Calculated properties

Q: What does optB88-vdW//r²SCAN+rVV10 give for the reaction MoCp2H2 → MoH(C5H5)2* + H* (MoCp2H2 = bis(cyclopentadienyl)dihydridomolybdenum) at a full inhibitor layer of butanethiol (bound by BuSH → C4H9S* + ½ H2; 5.9 per nm²) on clean (110) surface of molybdenum (surface cell area 1.54 nm²) (remark: not checked against measurements; the inhibitors move aside, over an unknown barrier; the top may be a constrained point on the way into the layer)?
A: The transition-state energy referenced to the reactants at infinite separation is 3.38 eV and the ETS(inhibited) − ETS(uninhibited), each at its best site is 6.13 eV.

Task: estimate the DD-PBE0 result for Cl_O in a-Ga₂O₃ (relative to half a molecule each of Cl₂ and O₂, electron chemical potential at the CBM, O site originally bonded to Ga at 1.79, 1.86 and 1.98 Å) (remark: a learned potential made the glass; not checked against measurements; one site in one model; the ion has left its site, so it's more like an interstitial near a neutral vacancy; includes a lasting rearrangement of the glass).
Answer: energy required to form the defect in charge state -1 2.36 eV

Task: estimate the DLPNO-CCSD(T)/CBS//B3LYP-D4 plus ωB97M-V/SMD solvation result for the B-O bond-breaking reaction in wet etching of borosilicate glass (modeled as a B(OH)F-OSi(OH)₃ cluster) by aqueous OH⁻ (plus 3 explicit H2O, etchant conc. 1 M, proceeding associatively on a path other than the lowest found) (remark: this method missed its lab check).
Answer: overall free-energy barrier ΔG‡ (25 °C, largest climb from the reactants or any earlier minimum) 76.8 kJ mol⁻¹

Task: estimate the LDA result for polar orthorhombic (Pca21) HfO₂ with Y on 6.25% of the cation sites and compensating vacancies on 1.56% of the O sites ((111) film with εxx = εyy = -2% in the film plane, one quasirandom Hf₃₀Y₂O₆₃ supercell, monodomain, index 1 for the long axis, index 3 for the polarization direction relative to fluorite) (remark: not checked against measurements).
Answer: elastic constant C11 443 GPa, elastic constant C22 414 GPa, elastic constant C33 398 GPa, elastic constant C23 148 GPa, elastic constant C13 158 GPa and elastic constant C12 195 GPa

Task: estimate the harmonic transition-state theory on r²SCAN+rVV10//rev-vdW-DF2 result for the reaction Ti(CH3CH(CH2)CH3)F3* → Ti(CH3C(CH2)CH3)F3* + H* on Al-terminated Al3Ti(110) (remark: the same calculation in rev-vdW-DF2 missed its lab check on barriers; the barrier may be too low, as DFT didn't follow the whole path).
Answer: 200 °C forward rate constant, log10(k/s⁻¹) 8.3, 300 °C forward rate constant, log10(k/s⁻¹) 9.0, 400 °C forward rate constant, log10(k/s⁻¹) 9.6 and log₁₀(k_−1/s⁻¹), reverse step, per site with θ = 1 for each reacting adsorbate, T = 300 °C 13.1

Task: estimate the PBEsol result for cuprostibite (dicopper antimonide) (DFT-r2SCAN optimised crystal structure).
Answer: ballistic conductance per unit area across the (001) plane 0.601 ×10¹⁵ S/m², ballistic conductance per unit area across the (100) plane 0.703 ×10¹⁵ S/m², ballistic conductance per unit area across the (110) plane 0.688 ×10¹⁵ S/m², ballistic conductance per unit area across the (101) plane 0.666 ×10¹⁵ S/m² and ballistic conductance per unit area across the (111) plane 0.670 ×10¹⁵ S/m²

Q: What does r²SCAN on r²SCAN+rVV10 geometries give for one H2 molecule in FSG (SiOF) with 7 at.% F (modeled as Si₃₆F₈O₆₈) (most stable location in one simulation box, center-to-nearest-atom distance in undisturbed glass: 2.97 Å, shortest contact: H···F 2.71 Å) (remark: not checked against measurements; the glass is a bond-switching model)?
A: The E(host + dissolved gas) − E(host) − E(free gas) is -0.04 eV.

Q: What does r²SCAN-D4/SMD//B3LYP-D4 give for the aqueous oxidation of the Si-Si bond of SiH2(SiH3)-SiH3 (a cluster model of silicon) by HOCl (3 further explicit waters, etchant at 1 mol/L, one-step oxidation) (remark: this method missed its lab check)?
A: The complexation free energy at 25 °C (reactant complex minus separated reactants) is 29.4 kJ mol⁻¹, the Gibbs energy of the transition state relative to the separated reactants (2 Si-O bonds form, Si-Si breaks, O-Cl breaks and 2 H transfers, 25 °C) is 70.7 kJ/mol and the ΔGPC relative to isolated reactants (T = 25 °C) is -390.1 kJ mol⁻¹.

Q: What does B2GP-PLYP-D3(BJ)//ωB97X-D3(BJ) give for the vapor-phase elimination of atomic F from MoSF₂ to give MoSF (remark: not checked against measurements; spin-contaminated)?
A: The bond dissociation energy at 0 K is 5.29 eV.

Task: estimate the ωB97M(2)//PBE0-D3(BJ) result for the gas-phase reaction MgCl(NH2) → MgCl + NH2 (remark: not checked against measurements).
Answer: bond dissociation enthalpy (BDE) at 298 K 339.2 kJ mol⁻¹

Task: estimate the HSE06 on r²SCAN geometries result for an O atom (bonded to 3 In; 3.46 Å from the defect) at an O vacancy (charge 0; the missing O was bonded to 4 In; nearest metals In at 1.9 Å, In at 2.1 Å, In at 2.3 Å, In at 2.3 Å and In at 3.4 Å) in amorphous multicomponent oxide with In, Ga and Zn cations in a mole ratio of 10:1:1 (remark: such values missed their lab check; a learned potential made the glass).
Answer: oxygen-17 quadrupolar coupling C_Q 4.76 MHz

Task: estimate the transition-state theory on rev-vdW-DF2//r²SCAN+rVV10 result for the reaction O-H* + HfCp2Cl2 → O-Hf(C5H5)2Cl* + HCl (HfCp2Cl2 = dichlorobis(cyclopentadienyl)hafnium) at a full inhibitor layer of (dimethylamino)trimethylsilane (bound by SiMe3(NMe2) + H* → SiC3H9* + C2H7N; 2.5 per nm²), less one molecule per cell, on amorphous HfO2 with 6.7 OH per nm² (1.19 nm² cell, gas at 10 Pa) (remark: not checked against measurements; from a constrained structure, not a true saddle; one patch of a glass that a learned potential made; with estimated vibrations).
Answer: Arrhenius activation energy of the reaction from the adsorbed state at 250 °C 1.55 eV, log k (base 10, k in s⁻¹) for the surface reaction from the adsorbed state at 250 °C -1.5 and log10 of the reaction probability per surface collision at 250 °C -11.1

Task: estimate the harmonic transition-state theory on RPBE//rev-vdW-DF2 result for the decomposition of surface-bound CH₂C(O)CHC(CH₂)O to surface-bound CH₂C(O)CHC(CH)O and hydrogen adatom on Co(0001).
Answer: 200 °C forward rate constant, log10(k/s⁻¹) 4.9, 300 °C forward rate constant, log10(k/s⁻¹) 6.4, 400 °C forward rate constant, log10(k/s⁻¹) 7.5 and log₁₀(k_−1/s⁻¹), reverse step, per site with θ = 1 for each reacting adsorbate, T = 300 °C 8.4

Task: estimate the PBE0-D3(BJ) on r²SCAN+rVV10 geometries result for one Cl2 molecule in silicon oxycarbide (amorphous, 9 at% C, 0 at% H, model formula Si₄₂C₁₀O₆₄) (single-cell bottleneck in a ring containing 10 silicon, 1 carbon and 9 oxygen atoms, center-to-nearest-atom distance 2.39 Å in the pristine glass, closest approach 2.62 Å between Cl and O) (remark: not checked against measurements; the glass is a bond-switching model; for the intact gas, which may also react with the glass).
Answer: Ea for permeation (highest transition state on the easiest route through the glass vs. the free gas) 0.88 eV and energy barrier for diffusion along the easiest path through the glass (highest point minus lowest-energy site) 1.52 eV

Task: estimate the HSE06 result for interstitial H in hexagonal La2O3 (P-3m1) (net spin 0 μB at charge +1 and 1 μB at charge 0) (remark: one charge is never the lowest (negative U); such energies were too low in their lab check).
Answer: vertical optical transition energy for electron ionization at q = 0 1.47 eV

Task: estimate the PBEsol ΔSCF on r²SCAN+rVV10 geometries result for a Cl atom (bonded to Hf, and to Al of the surface) of intact adsorbed HfCl4 on non-crystalline Al₂O₃ carrying 7.2 OH per nm² of surface (adsorbate coverage of 0.90 per nm²) (remark: its lab check passed, but had no case like this; one small patch, and a learned potential made the glass; the surface is metastable, as it has a lower form; a bond of the surface opens).
Answer: binding energy Eb of the chlorine 2p3/2 level with respect to the vacuum level of the surface without adsorbates (calibrated to one measured line) 203.75 eV